When NiCoFeB3 (space group #8) is calculated with PBEsol, the DOS near EF (about ±0.4 eV) is 0.468 states/eV per atom, the spin polarization near the Fermi level is -2.96 % and the largest local magnetic moment (spin contribution) is 0.626 Bohr magnetons.
When a neutral chromium vacancy in Fe3CrV4 (space group #123) (supercell size: 32 atoms) is calculated with r2SCAN+rVV10 (remark: doubtful), the DOS near EF (about ±0.4 eV) is 0.767 states/eV per atom, the spin polarization near the Fermi level is 2.52 %, the total spin magnetic moment of the cell is 5.279 Bohr magnetons and the largest local magnetic moment (spin contribution) is 2.590 Bohr magnetons.
When a substitutional nickel impurity at the silver site in B11 AgTi (dopant: Ni, 6.25%) is calculated with r2SCAN, the DOS near EF (about ±0.4 eV) is 0.500 states/eV per atom.
When a substitutional titanium impurity at the tantalum site (site 1 of 2) in Nb3Ta4C7 (space group #166) (dopant: Ti, 25%) is calculated with r2SCAN, the DOS near EF (about ±0.4 eV) is 0.320 states/eV per atom.
When a neutral germanium vacancy (4-fold site) in ordered LaRh2Ge1.5Si0.5 (space group #115) (supercell size: 40 atoms) is calculated with PBEsol, the DOS near EF (about ±0.4 eV) is 0.592 states/eV per atom.
When WC-type MoN (space group P-6m2) is calculated with HSE06, the DOS near EF (about ±0.4 eV) is 0.446 states/eV per atom.
When neutral bismuth on the platinum site (site 4 of 4) in BiSn2Pt9 (space group #123) (supercell size: 24 atoms) is calculated with HSE06, the DOS near EF (about ±0.4 eV) is 0.397 states/eV per atom.
When Pb substituting for Al (site 3 of 3) in Au8Al3 (space group R-3c) (1 in 12) is calculated with vdW-DF-cx, the DOS near EF (about ±0.4 eV) is 0.215 states/eV per atom.
We ran PBEsol on Co4Cr (space group #12) (remark: doubtful: it relaxed to a cell whose proportions differ from the given one's by over 8%) and found that its DOS near EF (about ±0.4 eV) is 1.450 states/eV per atom, its spin polarization near the Fermi level is -19.11 % and its largest local magnetic moment (spin contribution) is 1.064 Bohr magnetons.
We ran LDA on a neutral zinc vacancy in Al2ZnNi5 (space group #65) (supercell size: 32 atoms) and found that its DOS near EF (about ±0.4 eV) is 0.647 states/eV per atom.
When Cu2Y2Mg3 (space group #65) is calculated with HSE06 (remark: doubtful: it relaxed to a cell whose proportions differ from the given one's by over 8%), the DOS near EF (about ±0.4 eV) is 0.493 states/eV per atom.
We ran r2SCAN on Ni4RhHf (space group #216) and found that its DOS near EF (about ±0.4 eV) is 1.254 states/eV per atom.